DFT results

Formula  Symmetry  System  Functional  Remark  Result
quartz (SiO2)  P3221  Li(i) defect, μ_tot(q = 0) = 1 μB, μ_tot(q = -1) = 0 μB  HSE06 + one-dimensional multiphonon theory  one charge is never the lowest (negative U); one vibration describes it poorly; such values missed their lab check badly, and real capture can be far faster  direct non-radiative multiphonon capture cross-section for electrons at room temperature, defect initially in charge state 0 3.2e-19 cm²; direct non-radiative multiphonon capture cross-section for electrons at 450 K, defect initially in charge state 0 3e-17 cm²; C_n (300 K, direct multiphonon capture, defect charge q = 0 before capture) 5.4e-12 cm³/s; E_a of the electron capture cross section around 300 K, defect initially in charge state 0 0.36 eV
amorphous InGaZnO4 (cooled at 270 K/ps)  -  O atom (bonded to 1 In, 1 Ga and 1 Zn at 1.80 to 2.25 Å), defect-free, quenched sample 4  LAK on r²SCAN geometries  such values missed their lab check; a learned potential made the glass; the sign means little, as η is near 1  ¹⁷O quadrupole coupling constant (C_Q) 4.02 MHz
monoclinic HfO2  -  P(O) defect, O site type: 3 × Hf at mean 2.08 Å, spin polarization 0 μB at q = +7 and 1 μB at q = +6  DFT (r2SCAN)  it has rearranged away from the named sites; one charge is never the lowest (negative U); an unsure charge correction; the host also self-traps holes; such barriers missed their lab check, and real ones can be far lower  classical hole capture barrier at charge +6 from the configuration coordinate diagram 0.01 eV; Marcus barrier height for hole trapping at the defect with charge +6 0.00 eV